DFT results

Calculations on Ti-doped β-Ga2O3 (C2/m, 4.17% of Ga sites substituted, 1.6×10²¹ cm⁻³) (dopants: neutral and periodic, site neighbors: 6 O, lattice: undoped r2SCAN, site symmetry: m, SOC: off) with TASK on r2SCAN geometries (remark: not checked against measurements) yield a mean energy of the second-lowest minority-spin Ti d level in the conduction band (above the valence band edge) of 7.41 eV, a bottom of the second-lowest minority-spin Ti d level in the conduction band (above the valence band edge) of 6.70 eV, a top of the second-lowest minority-spin Ti d level in the conduction band (above the valence band edge) of 8.86 eV, a filling of the second-lowest minority-spin Ti d level in the conduction band of 0.0 % and a share on Ti of the second-lowest minority-spin Ti d level in the conduction band of 55 %.